Task: estimate the r²SCAN+rVV10 result for the etch step *GaCl2 + *N + HF(g) + HF(g) → *GaCl2-F + *N-H + HF(g), where F is shared with Ga and Ga (HF splitting its H-F bond over GaCl2 and N, with a second HF as the proton's relay) on GaN(0001) with three Cl for every four top Ga atoms (surface area of 1.05 nm² per cell) (remark: not checked against measurements; a better way to the gas may need less; other bonds change too; the polar slab has an unscreened field; the product isn't quite the equation's).
Answer: desorption energy (E<sub>des</sub>) of the gas-phase product 0.21 eV

Task: estimate the r²SCAN+rVV10 result for the reaction H* + H* → H2(g) (recombinative desorption; both atoms leave one Si atom) with both atoms from the first of two neighbouring top atoms that aren't dimerised (SiH-H and SiH-H) on Si(001)-(2×1)-H surface with the in-plane lattice strained −1.5% from its unstrained value (A = 2.29 nm² per surface cell) (remark: not checked against measurements; includes a rearrangement after desorption).
Answer: E<sub>des</sub> of the gaseous product -0.23 eV

Q: What does HSE06-D3(BJ)//r²SCAN+rVV10 give for the etch step (*O)3SiF + HF(g) + HF(g) → (*O)2SiF2 + *OH + HF(g) (HF breaking the Si-O back bond, with a second HF as the proton's relay) on hydroxylated α-quartz SiO<sub>2</sub>(10-10) with 7.6 vicinal silanols nm⁻² (simulation cell of 1.31 nm²) (remark: not checked against measurements; a better way to the gas may need less; the reference surface relaxed to a lower form)?
A: The desorption energy of the gas-phase product is 0.24 eV.

Q: What does HSE06-D3(BJ)//r²SCAN+rVV10 give for the etch step (*N)2SiF2 + HF(g) + NH3(g) → (*N)SiF3 + *NH + NH3(g) (HF breaking the Si-N back bond, with NH3 as the proton's relay; once the site has reacted with 1 HF; the site also has a dative bond to *NH2) on β-Si<sub>3</sub>N<sub>4</sub>(0001) terminated with 6.0 NH<sub>2</sub>/nm² and 6.0 NH/nm² (surface area of 1.50 nm² per cell) (remark: not checked against measurements; a better way to the gas may need less)?
A: The desorption energy (E<sub>des</sub>) of the gas-phase product is 0.36 eV.

Task: estimate the HSE06-D3(BJ)//r²SCAN+rVV10 result for the etch step *In + *OH + HBr(g) → *In-Br + H2O(g) (HBr turning OH into H2O) on hydroxylated bixbyite In<sub>2</sub>O<sub>3</sub>(111) with 3.4 OH per nm² in bridging sites (simulation cell of 1.78 nm²) (remark: not checked against measurements; a better way to the gas may need less).
Answer: desorption energy of the gas-phase product 0.97 eV

Q: What does HSE06-D3(BJ)//r²SCAN+rVV10 give for the etch step (*Ge)2(*GeH)Ge• + SF4(g) → (*Ge)2(*GeH)GeF + SF3(g) (the dangling bond taking F from SF4) on Ge(100)-(2×1), with one H on each dimer atom (1.28 nm² cell) (remark: not checked against measurements; a structure isn't fully relaxed; its electronic state is in doubt)?
A: The desorption energy of the gas-phase product is 0.22 eV.

Task: estimate the HSE06-D3(BJ)//r²SCAN+rVV10 result for the reaction O-Zr(NEt2)3* + H2O → O-Zr(NEt2)2(OH)* + HNEt2 (co-reactant's ligand exchange; following O-H* + Zr(NEt2)4 → O-Zr(NEt2)3* + HNEt2; the grafted Zr is bonded to two O of the surface) on hydroxylated monoclinic ZrO<sub>2</sub> (-111) with a bridging OH density of 4.5 nm⁻² (in-plane supercell area of 1.33 nm²) (remark: not checked against measurements; includes a rearrangement after desorption; other bonds change too).
Answer: desorption energy E<sub>des</sub> of the gaseous product -0.12 eV

Task: estimate the RPBE//r²SCAN+rVV10 result for the etch step *RuF + *F → RuF2(g) (the Ru is an adatom, and takes F from the terrace) on RuAl(110) with 1.0 F per nm² on its terrace (1.00 nm² cell) (remark: not checked against measurements; its electronic state is in doubt; r2SCAN+rVV10's magnetism here may be an artefact; the open-shell product is less sure; the product is barely a minimum).
Answer: desorption energy (E<sub>des</sub>) of the gas-phase product 2.85 eV

Q: What does RPBE//r²SCAN+rVV10 give for the etch step *WF5 + *F → WF6(g) (the W is an adatom, and takes F from the terrace) on W(110) with 0.9 F per nm² on its terrace (1.13 nm² cell) (remark: not checked against measurements)?
A: The desorption energy (E<sub>des</sub>) of the gas-phase product is 0.27 eV.